DFT results

a mean-field microkinetic model on r2SCAN+rVV10//rev-vdW-DF2 (worse than guessing on published processes) gives thermal ALD of Ir on Ir(111) from Ir(cod)Cp, then CH3CH2I, then H2 (doses: 10 Pa for 2 s then 100 Pa for 10 s then 100 Pa for 10 s, with 5 s purges, cod: 1,5-cyclooctadiene) (remark: this model missed its lab check; the model has no sink for the precursor's carbon, so any that stays limits growth; no sign that the precursor is stable) an atomic layer deposition window, upper temperature (scanned 50–400 °C) of 400 °C.

a mean-field microkinetic model on rev-vdW-DF2 (worse than guessing on published processes) predicts that Rh growth on Rh(111) by thermal ALD with alternating Rh(cod)(acac) and H2O exposures (doses: 10 Pa for 2 s then 100 Pa for 10 s, with 5 s purges, acac: acetylacetonate, cod: 1,5-cyclooctadiene) (remark: this model missed its lab check; the model has no sink for the precursor's carbon, so any that stays limits growth; no sign that the precursor is stable; rests on which adsorbates are assumed to crowd each other; the precursor may go on decomposing, so the real window may end far lower; the film may be impure) has an atomic layer deposition window, upper temperature (scanned 50–400 °C) of 400 °C.

a mean-field microkinetic model on optB88-vdW//rev-vdW-DF2 (worse than guessing on published processes) gives thermal ALD of Ru on Ru(10-15) using Ru(acac)3 and O2 (doses: 10 Pa for 2 s then 100 Pa for 10 s, with 5 s purges, acac: acetylacetonate) (remark: this model missed its lab check; every site acts as a step edge in the model; the precursor already loosens a ligand as it lands; the model has no sink for the precursor's carbon, so any that stays limits growth; no sign that the precursor is stable; saturation is unsure, as dense layers rebuild the surface) an atomic layer deposition window, upper temperature (scanned 50–400 °C) of 400 °C.

a mean-field microkinetic model on optB88-vdW//rev-vdW-DF2 (worse than guessing on published processes) predicts that thermal ALD of Mo on Mo(110) from Mo(CH2CHCH2)4, then O2, then CH3OH (doses: 10 Pa for 2 s then 100 Pa for 10 s then 100 Pa for 10 s, with 5 s purges) (remark: this model missed its lab check; the precursor already loosens a ligand as it lands; the model has no sink for the precursor's carbon, so any that stays limits growth; no sign that the precursor is stable; saturation is unsure, as dense layers rebuild the surface) has an atomic layer deposition window, upper temperature (scanned 50–400 °C) of 225 °C.